Simulation summary

Compound & Case & Functional & Remark & Result \\
\hline
bare Ru(0001) & reaction Ta(NMe2)5 → C10H29N5Ta* + H* (by C-H scission; Ta(NMe2)5 = pentakis(dimethylamido)tantalum) at a full inhibitor layer of butanethiol (bound by BuSH → C4H9S* + ½ H2; 5.7 per nm²), less one molecule per cell,, 1.57 nm² cell & optB88-vdW//r2SCAN+rVV10 & not checked against measurements; from a constrained structure, not a true saddle & E$_{TS}$ relative to the separated reactants 3.76 eV; activation energy from the adsorbed state 4.73 eV; change in transition-state energy on inhibition, inhibited minus uninhibited, most favourable site on each surface 5.07 eV \\
amorphous Si$_3$N$_4$ surface with 4.3 NH$_2$ nm⁻² and 4.3 NH nm⁻² & reaction [C6H4N3]* + Ru(tmm)(CO)3 → [C6H4N3]Ru(tmm)(CO)2* + CO (Ru(tmm)(CO)3 = tricarbonyl(trimethylenemethane)ruthenium) at a full inhibitor layer of benzotriazole (bound by benzotriazole + NH2* → C6H4N3* + NH3; 3.4 per nm²), 1.16 nm² cell & rev-vdW-DF2//r2SCAN+rVV10 & not checked against measurements; from a constrained structure, not a true saddle; its edge-sharing tetrahedra may be unusually reactive; one patch of a glass that a learned potential made; the slab has a lower form & E$_{TS}$ relative to the separated reactants 3.62 eV; activation energy from the adsorbed state 4.13 eV \\
amorphous WO3 with 4.1 OH per nm² (a model of tungsten's native oxide) & reaction O-H* + Ru(tmm)(CO)3 → O-Ru(CO)3(tmm·H)* (Ru(tmm)(CO)3 = tricarbonyl(trimethylenemethane)ruthenium) at a full inhibitor layer of trimethoxy(propyl)silane (bound by Si(nPr)(OMe)3 + H* → SiC5H13O2* + CH4O; 2.0 per nm²), less one molecule per cell,, 1.46 nm² cell & rev-vdW-DF2//r2SCAN+rVV10 & not checked against measurements; an unconfirmed saddle; one patch of a glass that a learned potential made & E$_{TS}$ relative to the separated reactants 0.22 eV; activation energy from the adsorbed state 0.97 eV; change in transition-state energy on inhibition, inhibited minus uninhibited, most favourable site on each surface -0.13 eV \\
amorphous SiO$_2$ with 4.1×10¹⁴ OH/cm² & reaction O-[C3H9Si]* + ZrCl4 → O-ZrCl3* + [C3H9Si]Cl at a full inhibitor layer of (dimethylamino)trimethylsilane (bound by SiMe3(NMe2) + H* → SiC3H9* + C2H7N; 2.8 per nm²), less one molecule per cell,, 1.45 nm² cell & r2SCAN+rVV10 & not checked against measurements; one patch of a glass that a learned potential made; the slab has a lower form & E$_{TS}$ relative to the separated reactants 0.73 eV; activation energy from the adsorbed state 1.66 eV; ΔE$_r$ for forming the adsorbed products from the non-interacting reactants -0.73 eV; ΔE$_r$ for non-interacting reactants going to non-interacting products -0.23 eV \\
bare TiN(100) & reaction Ru(PhEt)(Et-chd) → Ru(PhEt)* + Et-chd* (Ru(PhEt)(Et-chd) = (1-ethyl-1,4-cyclohexadiene)(ethylbenzene)ruthenium) at a full inhibitor layer of pyridine (bound by pyridine → C5H4N* + ½ H2; 4.5 per nm²), 1.78 nm² cell & r2SCAN+rVV10 & not checked against measurements; a structure isn't fully relaxed; a surface atom is drawn up, over an unknown barrier; from a constrained structure, not a true saddle & E$_{TS}$ relative to the separated reactants 6.33 eV; change in transition-state energy on inhibition, inhibited minus uninhibited, most favourable site on each surface 6.22 eV \\
W(110) (clean surface) & reaction HfCp2Cl2 → Hf(C5H5)2Cl* + Cl* (HfCp2Cl2 = dichlorobis(cyclopentadienyl)hafnium) at a full inhibitor layer of acetic acid (bound by AcOH → C2H3O2* + ½ H2; 7.4 per nm²), 1.48 nm² cell & r2SCAN+rVV10 & not checked against measurements; from a constrained structure, not a true saddle & E$_{TS}$ relative to the separated reactants 6.06 eV; activation energy from the adsorbed state 6.61 eV \\
amorphous HfO$_2$ with 6.7×10¹⁴ OH/cm² & reaction O-[C4H12NSi]* + Ru(EtCp)2 → O-Ru(EtCp)* + [C4H12NSi]EtCp (Ru(EtCp)2 = bis(ethylcyclopentadienyl)ruthenium) at a full inhibitor layer of bis(dimethylamino)dimethylsilane (bound by SiMe2(NMe2)2 + H* → SiC4H12N* + C2H7N; 1.7 per nm²), 1.19 nm² cell & HSE06-D3(BJ)//r2SCAN+rVV10 & not checked against measurements; from a constrained structure, not a true saddle; one patch of a glass that a learned potential made & E$_{TS}$ relative to the separated reactants 4.66 eV; activation energy from the adsorbed state 5.56 eV \\
amorphous carbon-doped silicon oxide (SiCOH) with a methyl/Si molar ratio of two thirds (represented by Si$_{27}$C$_{18}$O$_{45}$H$_{54}$) & reaction Si-O + HF → Si-F + H-O of one molecule with one Si-O bond, lowest found in a search over such bonds & rev-vdW-DF2 on r2SCAN+rVV10 geometries & barely checked against measurements; the glass is a bond-switching model; probably about 0.2 eV too low, to judge by coupled cluster on molecules & saddle-point energy (isolated molecule + pristine glass taken as zero) 0.57 eV \\